We ran transition-state theory on r²SCAN+rVV10 on the reaction RuCpEt(CO)2 → Ru(C5H5)Et(CO)* + CO* (RuCpEt(CO)2 = dicarbonyl(cyclopentadienyl)(ethyl)ruthenium) at a full inhibitor layer of acetylacetone (enol) (bound by Hacac → C5H7O2* + ½ H2; 3.4 per nm²) on TiN (100), bare (cell footprint 1.78 nm², gas pressure set to 10 Pa) (remark: not checked against measurements; from a constrained structure, not a true saddle; with estimated vibrations) and found that its log10 of the reaction probability per collision (250 °C) is -39.8.